DFT results

compound & space group & method & optical dielectric constant (real part, 633 nm) & Im(ε) at 633 nm \\
\hline
RhTaTi & Cmcm, No. 63 & DFT-r2SCAN & -0.93 & 28 \\
Zn2Au4Mg & I4/mmm, No. 139 & DFT-r2SCAN & -23 & 17 \\
Zn2Au2LaCa & P-3m1, No. 164 & DFT-r2SCAN & -7.9 & 11 \\
BaAgSi2 & Cmcm & DFT-r2SCAN & 2.1 & 13 \\